Calculated properties

Au5Si (No. 189) was studied in r2SCAN+D3(BJ) (remark: doubtful: it includes the strain energy of another functional's geometry), where its formation energy equals 0.13 eV per atom.
Within TPSS, LaMo2N6Y (No. 38) ((010) biaxial strain, ε = -2.25%) is found to have a calculated smallest direct gap of 0.899 eV.
CsIrS2 (No. 160) was studied in r2SCAN meta-GGA, where its static dielectric constant equals 10.4.
Within WC, F4NbRb2 (No. 69) is found to have a density of states within about 0.4 eV of the Fermi level of 0.743 states/eV per atom.